Computed values

PBEsol on HSE06 geometries predicts that the Sb–Zn complex (SbSi–ZnSi) in diamond cubic Si (Fd3̄m) (charge 0, spin 1/2, about Cs symmetry, nucleus: Si with 4 Si at 2.36 to 2.37 Å, 2.36 Å from the atom with the most spin, mean of 2 alike) (remark: probably depends on the cell's size) has a net unpaired spin inside the atomic Voronoi polyhedron of 0.029 electrons.

r²SCAN on HSE06 geometries predicts that Cu on Si's site in 4H-SiC (P63mc) (4H polytype, charge 0, spin 3/2, on the hexagonal site of Si, about C3v symmetry, nucleus: Si with 4 C at 1.86 to 1.90 Å, 3.1 Å from the atom with the most spin, mean of 3 alike) has a net unpaired spin inside the atomic Voronoi polyhedron of 0.011 electrons.